| Compound | Space group | Case | Theory | Lowest optical-branch frequency at the BZ center (negative for an imaginary mode) [cm⁻¹] |
|---|---|---|---|---|
| B2 NiGa | Pm-3m | -3% biaxial strain in the (110) plane | SevenNet-0 (machine-learned potential) | 145.7 |